DFT results

* hexagonal silver lanthanum oxide AgLaO$_{2}$ (No. 194): HSE06 hybrid DFT computed band gap 2.63 eV
* trigonal barium lanthanum silver antimonide BaLaAg$_{2}$Sb$_{2}$ (No. 164), on the lattice of BaLaPd2Sb2: DFT (PBEsol) computed band gap 0.00 eV